DFT results

Q: What does HSE06 hybrid DFT give for CsCl-type RhIn (+1% uniaxial deformation along [111])?
A: The calculated bandgap energy is 0.00 eV.

Task: estimate the HSE06 hybrid DFT result for monoclinic CaPdGa [P21/c].
Answer: calculated bandgap energy 0.00 eV

Task: estimate the DD-PBE0 result for trigonal KCdCrBr6 [P312] (under biaxial strain of -1% in the (0001) plane).
Answer: calculated bandgap energy 4.12 eV

Q: What does r2SCAN meta-GGA give for monoclinic BaZnIn [C2/m]?
A: The calculated bandgap energy is 0.00 eV.